SrCaLa4C2Sn2 in I4/mmm | BEEF-vdW (remark: doubtful: it includes the strain energy of another functional's geometry) | alloy formation enthalpy from the P4/mmm parent compounds CaLa2CSn and SrLa2CSn: 2.418 meV/atom